Simulation summary

hybrid DFT (HSE06) gives GeLi2MgSSe3 (space group No. 1) an E_mix (ref. Li2MgGeS4 and Li2MgGeSe4, both I-4) of 2.810 meV atom⁻¹.